YBiO4 (space group I41/amd) (-2.4% biaxial strain in the (001) plane) was studied in r²SCAN (remark: doubtful), where its E_strained − E_unstrained equals 12.01 meV per atom.
V4ZnAlC2 (space group P-6m2) (+3% uniaxial strain along [1-100], other dimensions held) was studied in r²SCAN (remark: doubtful), where its E_strained − E_unstrained equals 10.92 meV per atom.
Within PET-OMat-S (machine-learned potential), Ta2W4Mo (space group R-3m) (+2.4% uniaxial strain along [0001]) is found to have an E_strained − E_unstrained of 6.921 meV per atom and a uniaxial stress (tension positive) of 5.476 GPa.
Within PET-OMat-S (machine-learned potential), Mo2IrAg2Pt3 (space group Pmm2) (-3% uniaxial strain along [001], other dimensions held) is found to have an E_strained − E_unstrained of 15.14 meV per atom and a uniaxial stress (tension positive) of -10.62 GPa.
IrCo2Ni8 (space group C2/m) (-2% uniaxial strain along [010]) was studied in PET-OMat-S (machine-learned potential), where its E_strained − E_unstrained equals 2.098 meV per atom and its uniaxial stress (tension positive) equals -2.916 GPa.
Ag2HgGeSe4 (space group Pmn21) (+2% biaxial strain in the (001) plane, other dimensions held) was studied in r²SCAN, where its E_strained − E_unstrained equals 6.399 meV per atom and its mean biaxial stress (tension positive) equals 1.945 GPa.
TiIr (space group P4/mmm) (-2.4% uniaxial strain along [001], other dimensions held) was studied in TPSS (remark: doubtful), where its E_strained − E_unstrained equals 11.79 meV per atom.
Within SevenNet-l3i5 (machine-learned potential), MoWO6 (space group P4mm) (-1.6% uniaxial strain along [110]) is found to have an E_strained − E_unstrained of 5.054 meV per atom and a uniaxial stress (tension positive) of -6.930 GPa.
Within PBEsol, Sc6S2OSe6 (space group Imm2) (-3.6% biaxial strain in the (001) plane, other dimensions held) is found to have an E_strained − E_unstrained of 11.18 meV per atom and a mean biaxial stress (tension positive) of -1.824 GPa.
In3AlNAs3 (space group P3m1) (+2.4% biaxial strain in the (0001) plane, other dimensions held) was studied in GFN1-xTB (tight binding), where its E_strained − E_unstrained equals 10.12 meV per atom and its mean biaxial stress (tension positive) equals 2.850 GPa.
Within MACE-MPA-0 (machine-learned potential), La6AgAuO12 (space group C2/m) (-4.5% biaxial strain in the (001) plane) is found to have an E_strained − E_unstrained of 49.46 meV per atom and a mean biaxial stress (tension positive) of -11.32 GPa.
Sc6AsN5 (space group P31m) (+0.5% biaxial strain in the (0001) plane) was studied in SOGGA, where its E_strained − E_unstrained equals 0.165 meV per atom and its mean biaxial stress (tension positive) equals 0.292 GPa.